Computed values

Compound; Symmetry; System; Functional; Result
MgKSb; P4/nmm, #129; -; PBE; lowest optical phonon at the zone centre (negative if imaginary) 73.55 cm⁻¹
Mg₃SeTe₂; Imm2, #44; +1.5% uniaxial deformation along [100]; PBEsol; "lowest optical phonon at the zone centre (negative if imaginary) 50.51 cm⁻¹; mean electronic relative permittivity 5.393"
ScAlN2; P4/mmm; +1% uniaxial strain along [100]; RPBE; lowest optical phonon at the zone centre (negative if imaginary) 97.13 cm⁻¹
α-quartz silicon(IV) oxide; P3₂21, #154; -; PBE+D4; lowest optical phonon at the zone centre (negative if imaginary) 130.9 cm⁻¹
NiSi₂ (nickel disilicide); Fm3̄m, #225; -; SevenNet-l3i5 (machine-learned potential); lowest optical phonon at the zone centre (negative if imaginary) 262.8 cm⁻¹
Zn3SeTe2; P3m1; -; LDA; lowest optical phonon at the zone centre (negative if imaginary) 39.64 cm⁻¹
Hf₂PbBaO₆; P4/mmm, #123; -4.5% equibiaxial strain in (001), other strain components zero; MACE-MPA-0 (machine-learned potential); lowest optical phonon at the zone centre (negative if imaginary) -57.57 cm⁻¹
Al₂O₂Se; I4/mmm, #139; -; MACE-MPA-0 (machine-learned potential); lowest optical phonon at the zone centre (negative if imaginary) -136.6 cm⁻¹
Ga₂InPAs₂; P3m1, #156; +1% uniaxial deformation along [112̄0]; GFN1-xTB (tight binding); lowest optical phonon at the zone centre (negative if imaginary) 31.54 cm⁻¹
Al₃VO₆; R3, #146; -; PET-OMat-S+D3(BJ) (machine-learned potential); lowest optical phonon at the zone centre (negative if imaginary) 261.5 cm⁻¹
MgSnN2; R3m; -; LDA; lowest optical phonon at the zone centre (negative if imaginary) 114.7 cm⁻¹
Cd6S5Se; Cm; -; Stillinger-Weber (force field); lowest optical phonon at the zone centre (negative if imaginary) 82.45 cm⁻¹
Pd₂LiAs; Fm3̄m, #225; -; r²SCAN; lowest optical phonon at the zone centre (negative if imaginary) 95.65 cm⁻¹
GaNi₂CaSi; I4mm, #107; -; PET-OMat-S (machine-learned potential); lowest optical phonon at the zone centre (negative if imaginary) 108.0 cm⁻¹
WSSe; -; two-dimensional structure; LDA; lowest optical phonon at the zone centre (negative if imaginary) 204.7 cm⁻¹
Hg3S2Se; Imm2; -; PBEsol; lowest optical phonon at the zone centre (negative if imaginary) 22.63 cm⁻¹